First-principles data

crystal  space group  method  theoretical energy band gap [eV]  experimental value
Ba3Y2O5F2  I4/mmm  r2SCAN  4.3  -
Cu(NO3)2  Pmn21  r2SCAN  1.4  -
As3YZn3  P63/mmc, No. 194  r2SCAN  0.4  -
BaF6Os  R-3, No. 148  r2SCAN  0.7  -
Ba2LuSbO6  Fm-3m  r2SCAN  4.4  -
ordered Ga0.2Al0.8P  Imm2, No. 44  r2SCAN  1.9  -
As3NaZn4  R-3m, No. 166  r2SCAN  0.4  -
tetragonal STl  I4/mcm, No. 140  r2SCAN+rVV10  0.6  band gap = 0.9 eV